Calculated properties

crystal & symmetry & system & functional & remark & result \\
\hline
Hf1 O4 Zr1 & Pc, No. 7 & pair made of zirconium-site lanthanum and a vacant oxygen site, polar orthorhombic phase, Hf and Zr in alternate (001) planes, charge +1, on the O site with 2 Zr at 2.04 to 2.16 Å and 1 Hf at 2.13 Å & r2SCAN & - & Bader charge on a single O atom at 2.4 Å from the defect centre -1.31 e; Bader charge on a single O atom at 2.5 Å from the defect centre -1.36 e; Bader charge on a single O atom at 2.6 Å from the defect centre -1.33 e; Bader charge on a single O atom at 2.7 Å from the defect centre -1.30 e; average Bader charge of 2 O atoms 2.8 Å from the defect center -1.33 e; average Bader charge of 2 O atoms 3.0 Å from the defect center -1.33 e \\
OH-terminated amorphous HfO$_{2}$ (6.7 OH nm⁻²) & - & surface O atom (bonded to Hf, and to Ta of the adsorbate; 0.1 Å below the adsorbate-free surface's top heavy atom) beside the adsorbed product of the step O-H* + TaCl5 → O-TaCl4* + HCl, coverage 0.84 per nm² & r2SCAN on r2SCAN+rVV10 geometries & one small patch, and a learned potential made the glass; the product may have lower forms & ground-state partial charge on O from Bader analysis -1.09 e; final-state partial charge on O from Bader analysis, including the charge of the core hole -0.69 e \\
hydroxylated hexagonal La$_{2}$O$_{3}$(0001) surface at a coverage of 10.0 OH nm⁻² & - & O atom (bonded to H and C, and to La of the surface; donating an H bond to O) of intact adsorbed acetylacetone (enol), coverage 0.83 per nm² & r2SCAN on r2SCAN+rVV10 geometries & one of several forms of this termination; the surface is metastable, as it has a lower form; at best metastable, as a reacted form is lower; a bond of the surface opens & ground-state partial charge on O from Bader analysis -1.25 e \\
rhombohedral LaAlO3 & R-3c & Bi on Al's site, charge +2, atom: O with 1 Al at 1.89 Å, 1 Bi at 2.03 Å and 4 La at 2.51 to 3.11 Å, 2.0 Å from the defect & r2SCAN & - & ground-state q$_{Bader}$(O) -1.37 e; Bader charge difference Δq of O (defective minus pristine crystal) 0.18 e \\
clean ($\bar{1}$11) face of ZrO$_{2}$ in the monoclinic phase & - & O atom (in C3H9OSi; bonded to Si, and to Zr of the surface) of reacted SiMe3(OH) (split into C3H9OSi (on Zr) and H (on O)), coverage 0.75 per nm² & r2SCAN on r2SCAN+rVV10 geometries & other products may be lower & ground-state partial charge on O from Bader analysis -1.48 e; final-state partial charge on O from Bader analysis, including the charge of the core hole -0.87 e; Bader electrons gained by the adsorbate upon core-hole creation (overestimates the charge transfer) 0.26 \\
hydroxylated cubic bixbyite In$_{2}$O$_{3}$(111) (3.4 bridging OH/nm²) & - & O atom (in C2F3O2; bonded to C, and to In of the surface; one of 2 alike) of the adsorbed product of the step OH* + CF3COOH → O2CCF3* + H2O, coverage 0.56 per nm² & r2SCAN on r2SCAN+rVV10 geometries & the product may have lower forms & ground-state partial charge on O from Bader analysis -1.22 e; final-state partial charge on O from Bader analysis, including the charge of the core hole -0.70 e; Bader electrons gained by the adsorbate upon core-hole creation (overestimates the charge transfer) 0.19; full span of initial-state O 1s XPS shifts within the set of like atoms (highest − lowest) 0.17 eV \\
α-Al$_{2}$O$_{3}$ & R$\bar{3}$c, No. 167 & pair made of aluminum-site magnesium and aluminum-site silicon, charge 0, atom: O with 1 Si at 1.84 Å, 2 Al at 1.84 to 1.89 Å and 1 Mg at 2.11 Å, 1.8 Å from the defect & r2SCAN & - & ground-state q$_{Bader}$(O) -1.65 e; Bader charge difference Δq of O (defective minus pristine crystal) 0.02 e \\
clean Ge(100)-p(2×2) with buckled dimers & - & O atom (in MoO2; bonded to Mo) of the adsorbed product of the step MoO2Cl* → MoO2* + Cl* (earlier: MoO2Cl2 dissociates at its bond to Cl), coverage 0.78 per nm² & r2SCAN on r2SCAN+rVV10 geometries & the product may have lower forms; less sure, as electrons probably drifted into a level that the hole pulls down & final-state partial charge on O from Bader analysis, including the charge of the core hole -0.60 e; Bader electrons gained by the adsorbate upon core-hole creation (overestimates the charge transfer) 0.63 \\
β-Si$_{3}$N$_{4}$ (0001) surface without adsorbates & - & O atom (in C5MoO5; bonded to C, and to Si of the surface; O-C 1.35 Å, O-surface Si 1.66 Å) of reacted Mo(CO)6 (split into C5MoO5 (on N and Si) and CO (on N and Si)), coverage 0.67 per nm² & r2SCAN on r2SCAN+rVV10 geometries & the surface is metastable, as it has a lower form; other products may be lower & ground-state partial charge on O from Bader analysis -1.38 e; final-state partial charge on O from Bader analysis, including the charge of the core hole -0.80 e; Bader electrons gained by the adsorbate upon core-hole creation (overestimates the charge transfer) 0.33 \\
Pt(111) (clean surface) & - & O atom (in C4O4W; bonded to C; one of 4 alike) of the adsorbed product of the step W(CO)5* → W(CO)4* + CO* (earlier: W(CO)6 dissociates at its bond to CO), coverage 0.94 per nm² & r2SCAN on r2SCAN+rVV10 geometries & the program warned about the relaxation's electronic state; the product may have lower forms & ground-state partial charge on O from Bader analysis -1.12 e; final-state partial charge on O from Bader analysis, including the charge of the core hole -0.72 e; Bader electrons gained by the adsorbate upon core-hole creation (overestimates the charge transfer) 0.83; full span of initial-state O 1s XPS shifts within the set of like atoms (highest − lowest) 0.39 eV \\
α-cristobalite SiO2(101) with 4.9 single silanols per nm² & - & O atom (in C3H8O2V; bonded to C and V; accepting an H bond from O) of the adsorbed product of the step O-VO(OiPr)2* → O-VHO(OiPr)* + Me2C=O (earlier: VO(OiPr)3 binds at O-H and loses OiPr as iPrOH), coverage 0.61 per nm² & r2SCAN on r2SCAN+rVV10 geometries & the product may have lower forms & ground-state partial charge on O from Bader analysis -1.06 e; final-state partial charge on O from Bader analysis, including the charge of the core hole -0.67 e; Bader electrons gained by the adsorbate upon core-hole creation (overestimates the charge transfer) 0.22 \\
rutile TiO2 & P42/mnm & F on O's site next to Mg on Ti's site, charge -1 & r2SCAN & - & average Bader charge of 2 O atoms 3.6 Å from the defect center -1.17 e; Bader charge on a single Ti atom at 3.7 Å from the defect centre 2.33 e; Bader charge on a single O atom at 4.2 Å from the defect centre -1.15 e; Bader charge on a single O atom at 4.7 Å from the defect centre -1.16 e \\
Ru(0001) (clean surface) & - & O atom (bonded to C and Ru, and to Ru of the surface; O-C 1.29 Å, O-Ru 2.12 Å, O-surface Ru 2.30 Å; one of 2 alike) of intact adsorbed Ru(acac)3, coverage 0.63 per nm² & r2SCAN on r2SCAN+rVV10 geometries & partly dissociated, with a bond stretched by over 18% & ground-state partial charge on O from Bader analysis -1.14 e; final-state partial charge on O from Bader analysis, including the charge of the core hole -0.74 e; Bader electrons gained by the adsorbate upon core-hole creation (overestimates the charge transfer) 0.74 \\
Ta(110) (clean surface) & - & O atom (in C5MoO5; bonded to C; one of 2 alike) of the adsorbed product of the step Mo(CO)6 → Mo(CO)5* + CO*, coverage 0.81 per nm² & r2SCAN on r2SCAN+rVV10 geometries & the product may have lower forms; a charge-transfer final state, so the main line may lie higher & final-state partial charge on O from Bader analysis, including the charge of the core hole -0.72 e; Bader electrons gained by the adsorbate upon core-hole creation (overestimates the charge transfer) 0.87 \\
(3OH + H$_{2}$O)/AlN(0001) with one adsorbate on each top-layer Al & - & surface O atom (bonded to 2 H and Al; donating an H bond to Cl, donating an H bond to O; level with the adsorbate-free surface's top heavy atom) beside intact adsorbed BCl3, coverage 1.00 per nm² & r2SCAN on r2SCAN+rVV10 geometries & the slab has an unscreened polarization field; the surface is metastable, as it has a lower form; a bond of the surface opens & ground-state partial charge on O from Bader analysis -1.46 e; final-state partial charge on O from Bader analysis, including the charge of the core hole -0.88 e \\
hydroxylated wurtzite ZnO(0001) surface with 5.6 OH per nm² in bridge sites & - & surface O atom (bonded to 2 Zn, and to Sn of the adsorbate; 0.2 Å above the adsorbate-free surface's top heavy atom) beside the adsorbed product of the step O-H* + Sn(OMe)4 → O-Sn(OMe)3* + MeOH, coverage 0.92 per nm² & r2SCAN on r2SCAN+rVV10 geometries & the slab has an unscreened polarization field; the product may have lower forms & ground-state partial charge on O from Bader analysis -1.25 e; final-state partial charge on O from Bader analysis, including the charge of the core hole -0.78 e \\